First-principles data

r2SCAN run on Ga₂O₃ (amorphous), O atom (bonded to 3 Ga; 2.63 Å from the defect) at interstitial H (charge -1; as H on metal; nearest metals Ga at 1.6 Å, Ga at 2.2 Å, Ga at 2.5 Å, Ga at 2.6 Å and Ga at 3.2 Å) (remark: such values missed their lab check; a learned potential made the glass; usually not the lowest form at this charge; includes a lasting rearrangement of the glass) finished: ¹⁷O quadrupole coupling C_Q (eQV_zz/h) = 5.36 MHz, electric field gradient asymmetry parameter = 0.38
transition-state theory on rev-vdW-DF2//r²SCAN+rVV10 run on methylated amorphous SiO₂ with 2.8 Si-CH₃/nm² and 1.4 OH/nm² (model of SiOCH), reaction O-H* + CoCp2 → O-Co(C5H5)* + CpH (CoCp2 = bis(cyclopentadienyl)cobalt) at a full inhibitor layer of (dimethylamino)trimethylsilane (bound by SiMe3(NMe2) + H* → SiC3H9* + C2H7N; 0.7 per nm²), 10 Pa gas pressure, 1.45 nm² cell (remark: not checked against measurements; one patch of a glass that a learned potential made; the slab may have a lower form; with estimated vibrations) finished: activation energy for reaction out of the adsorbed state from the Arrhenius equation at 250 °C = 1.67 eV, decadic logarithm of the rate coefficient in s⁻¹ for reaction out of the adsorbed state at 250 °C = -4.1, log10 of the rate constant of the reverse reaction in s⁻¹ at 250 °C = 7.3, Ea,des of the gaseous product at 250 °C (Arrhenius) = 1.08 eV, 250 °C desorption rate constant of the gaseous product, as log10(k/s⁻¹) = 8.7, log10 of the reactive sticking coefficient at 250 °C = -16.0